Simulation summary

| crystal | space group | system | theory | ionization potential [eV] | experimental value |
|---|---|---|---|---|---|
| CuInS2 | R3m | (11-20) surface, 9.7 Å film | TASK | 4.5 | CuInS2 (I-42d): ionisation energy 5.05 eV |
| triclinic BaAs2Te2Se6 | No. 2 | (110) slab, 4.3 Å film | r²SCAN | 4.8 | - |
| CsRbBr2F2 | I4mm | (100) surface, 4.2 Å film | HSE06 | 5.8 | - |
| KAt | Fm-3m | (110) surface, 12.7 Å film | TM | 5.0 | - |